Calculated properties

Within r2SCAN, Li11ZrSb5 (space group #8) is found to have a clamped-ion dielectric permittivity ε(∞) of 9.37. Within r2SCAN, Ti3GeO8 (space group #21) is found to have a clamped-ion dielectric permittivity ε(∞) of 5.42, a frequency of the softest optical mode at the Brillouin-zone center of 126 cm-1, a maximum phonon frequency ω_max at Γ (with NAC) of 851 cm-1, a wavenumber of the lowest infrared-active vibration of 170 cm-1 and a birefringence Δn at zero frequency of 1.28.